Formula; Case; Theory; Remark; O 1s core-electron binding energy (CEBE) from the adsorbate-free substrate's vacuum level on a scale anchored to one measured line [eV]; EB(O 1s) − EB(substrate O 1s) [eV]
hydroxylated (-111) face of monoclinic-phase HfO2 bearing 2.3 terminal and 2.3 bridging OH groups per square nanometer; "surface O atom (bonded to 3 Hf, and to Mg of the adsorbate; 1.2 Å below the adsorbate-free surface's top heavy atom) beside intact adsorbed MgCp2, coverage 0.76 × 10¹⁴ cm⁻²"; HSE06 ΔSCF on r²SCAN+rVV10 geometries; "its lab check passed, but had no case like this; partly dissociated, with a bond stretched by over 18%"; 534.94; -0.25
surface-hydroxylated (0001) α-Al2O3 (areal density of bridging OH = 15.3 nm⁻²); "surface O atom (bonded to H and Al, and to Si of the adsorbate; donating 2 H bonds to O; 0.3 Å above the adsorbate-free surface's top heavy atom) beside intact adsorbed SiH2I2, coverage 0.73 × 10¹⁴ cm⁻²"; HSE06 ΔSCF on r²SCAN+rVV10 geometries; its lab check passed, but had no case like this; 536.82; 2.66
α-cristobalite SiO2(101) slab with single (Q3) silanols at a coverage of 4.9 nm⁻²; "O atom (in Cl3H3HfO4Ta; bonded to Ta and Hf; accepting an H bond from O) of the adsorbed product of the step Ta-O-H* + HfCl4 → Ta-O-HfCl3* + HCl (earlier: TaCl5 binds at O-H and loses Cl as HCl, then H2O replaces the grafted group's Cl with OH, releasing HCl (four times)), coverage 0.61 × 10¹⁴ cm⁻²"; PBEsol ΔSCF on r²SCAN+rVV10 geometries; "its lab check passed, but had no case like this; the product may have lower forms"; 536.51; -1.43